Si migration along the Si⁰–Si²⁺–O path at the Si(001)/SiO₂ interface (model A, entry 7, Si–Si = 2.40 Å, ∠Si–O–Si = 136°) was studied in r2SCAN (CP2K, on a learned potential's structure), where its form. energy w.r.t. the atom in c-Si equals 3.14 eV and its Em equals 0.763 eV.
Within r2SCAN (VASP, relaxed), a-Co₀.₅₀Si₀.₅₀/Si interface model 2 with As_Si in plane 2 (site 1, 4 Si in the first shell) is found to have an E_seg relative to the bulk of -0.918 eV, a shift in the Schottky barrier for electrons of -0.318 eV and an extra volume due to the impurity atom of 1.99 Å³.
Within kinetic Monte Carlo on BEEF-vdW (Quantum ESPRESSO), O/W(110) (300 L O₂ at 600 K) is found to have an O coverage of 1 ML.
Within PET-MAD (a learned potential), a Σ5 twist (100) grain boundary in Cu with S in hole 1 and O in hole 2 and O for its tight atom is found to have a mean segregation energy ΔE_seg per point defect of -0.222 eV, a γGB of 0.487 J m⁻² and a GB expansion eGB of 1.18 Å.
the Si²⁺ → Si²⁺ → CH₂ hop of B in Si(110)/SiO₂ interface model A (CH₂ on the O site, entry 42, Si–Si 2.34 Å, Si–O–Si 145°, ε = -1.2%) was studied in r2SCAN (VASP, on a learned potential's structure), where its net energy change on hopping equals 0.0785 eV and its Em equals 0.32 eV.
oxygen on a monolayer of Pd on Au(111), after 30 L of O2 at 400 K was studied in kinetic Monte Carlo on r2SCAN (our DFT code), where its O coverage equals 0.17 ML.
the As_Si defect coordinated to 2 Ge and 2 Si at site 2 in plane 4 of Si₀.₅Ge₀.₅/a-Ti₀.₆₂(Si,Ge)0.38 junction sample 1 was studied in r2SCAN (VASP, relaxed, k points: 4), where its E_seg relative to the bulk equals -0.606 eV, its shift in the Schottky barrier for electrons equals -0.652 eV and its extra volume due to the impurity atom equals 0.872 Å³.
a Σ27(115) grain boundary in Rh with F at both interstitial site 1 and the loose substitutional site was studied in PET-MAD (a learned potential), where its mean segregation energy ΔE_seg per point defect equals -2.11 eV, its γGB equals -2.34 J m⁻² and its GB expansion eGB equals 1.45 Å.
Within HSE06 hybrid DFT, the Ga jump along Si⁰–Si³⁺–O at Si(110)/SiO₂ (model E, entry 2, d_Si–Si = 2.30 Å, θ_Si–O–Si = 121°, q = +1) is found to have a defect formation energy E_form (atom referenced to its energy in c-Si, reference host in the same charge state) of -0.905 eV, a net energy change on hopping of -0.281 eV and an Em of 0.219 eV.
Within r2SCAN (VASP, relaxed, k points: 4), the B_Si defect coordinated to 2 Ge and 2 Si at site 1 in plane 3 of Si₀.₅Ge₀.₅/a-Ti₀.₅₀(Si,Ge)0.50 junction sample 6 is found to have an E_seg relative to the bulk of -0.328 eV, a shift in the Schottky barrier for electrons of 0.326 eV and an extra volume due to the impurity atom of -13.1 Å³.
C diffusion via the O–Si⁴⁺–O path at the SiO₂/Si(001) interface (model A, around site 18, ∠Si–O–Si = 144° and 154°) was studied in PET-MAD (a learned potential), where its form. energy w.r.t. the atom in c-Si equals 3.86 eV and its net energy change on hopping equals 0.310 eV.
Within HSE06 hybrid DFT, the -5.0%-strained (001) Si/SiO₂ interface (model B) with oxygen diffusing along Si³⁺-Si³⁺-O (entry #1, Si-Si = 2.26 Å, Si-O-Si = 123°) is found to have a net energy change on hopping of 6.35 eV and an Em of 6.91 eV.
an O adlayer on a monolayer V film on Pt(111) under an imposed strain of +4% was studied in BEEF-vdW (VASP, free layers: 2, k points: 12, layers: 4, spin orbit: False), where its O adsorption energy at 1/4 ML coverage equals -5.61 eV and its work function change at 1/4 ML equals 0.13 eV.
a Σ11(332) grain boundary in Mo with C in hole 3 and O for its roomy atom and O for its tight atom was studied in PET-MAD (a learned potential), where its mean segregation energy ΔE_seg per point defect equals -1.94 eV and its GB expansion eGB equals 1.01 Å.
Within r2SCAN meta-GGA, a Σ11(113) grain boundary in Co with P for its roomy atom is found to have a mean segregation energy ΔE_seg per point defect of -0.236 eV, a γGB of 0.187 J m⁻², a GB expansion eGB of 0.997 Å and a specific grain boundary resistance of 0.9757 fΩ m².
Within r2SCAN (VASP, relaxed), the Si₀.₅Ge₀.₅/amorphous Ti₀.₅₀(Si,Ge)0.50 contact (sample 16) with Ge replaced by P at site 4 of layer 1 (nearest neighbours: 2 Ti, 3 Ge) is found to have an E_seg relative to the bulk of -1.44 eV, a shift in the Schottky barrier for electrons of -0.0594 eV and an extra volume due to the impurity atom of 6.36 Å³.
Ge migration along Si⁴⁺-O-Si⁴⁺ in amorphous SiO₂ containing an oxygen vacancy (across site 47, Si-O-Si angle 167°) was studied in PET-MAD (a learned potential), where its form. energy w.r.t. the atom in c-Si equals 3.73 eV and its net energy change on hopping equals -0.300 eV.
a Σ19(331) grain boundary in Ir, second form, with Si in hole 1 was studied in PET-MAD (a learned potential), where its mean segregation energy ΔE_seg per point defect equals -1.01 eV, its γGB equals 0.49 J m⁻² and its GB expansion eGB equals 0.920 Å.
Within PET-MAD (a learned potential), O_ads on (0001)-oriented Hf is found to have an O adsorption energy at 1/4 ML coverage of -7.40 eV, an O adsorption energy (θ = 1/4 → 1/2 ML) of -7.01 eV, a differential Ead of O (θ from 1/2 to 1 ML) of -6.52 eV and a perpendicular O vibrational frequency at 1/4 ML of 468 cm^-1.
O_ads on (111)-oriented Ag was studied in PET-MAD (a learned potential), where its O adsorption energy at 1/4 ML coverage equals -1.44 eV, its O adsorption energy (θ = 1/4 → 1/2 ML) equals -0.199 eV, its differential Ead of O (θ from 1/2 to 1 ML) equals 1.11 eV and its perpendicular O vibrational frequency at 1/4 ML equals 371 cm^-1.
Within OrbMol (a learned potential, on PBE0 structures), the insertion of BF into H3Si-SiH3 is found to have an E(TS) − E(separated reactants) for insertion of 103.95 kJ/mol, an energy of reaction of -140.24 kJ/mol and a singlet-triplet energy difference of the attacking reactant of 262.59 kJ/mol.
Within PET-MAD (a learned potential, unrelaxed), Se_Ge in the film at the a-Ti₀.₅₀(Si,Ge)0.50/Si₀.₅Ge₀.₅ interface (wide sample 2, site 16, coordinated by 8 Ti) is found to have an E_seg relative to the bulk of -2.54 eV.
Within PET-MAD (a learned potential), a (10-11) grain boundary in Ru with C in hole 1 and O in hole 2, in a 2-fold cell is found to have a mean segregation energy ΔE_seg per point defect of -0.388 eV, a γGB of -0.0729 J m⁻² and a GB expansion eGB of 0.609 Å.
Within r2SCAN (our DFT code, on a learned potential's structure, lead ang: 28), the Ru(10-12) GB with S_Ru at the expanded site is found to have a specific grain boundary resistance of 0.715 fΩ m².